Simulation summary

Ge2Si11C in Imm2, +2.4% biaxial strain in the (100) plane
functional: DFT-r2SCAN
maximum first-shell bond length around carbon: 2.173 angstrom
lattice strain perpendicular to the (100) planes: -1.107 %

C14H6Br2O2 in P-1
functional: rVV10
maximum first-shell bond length around carbon: 1.478 angstrom

C14H18Br2At2N2 in P-1, at 4.5 GPa
functional: DFT-r2SCAN
maximum first-shell bond length around carbon: 1.479 angstrom
(V − V0)/V0: -24.39 %

ZrV2C in Cmcm
functional: DFT-r2SCAN
maximum first-shell bond length around carbon: 2.617 angstrom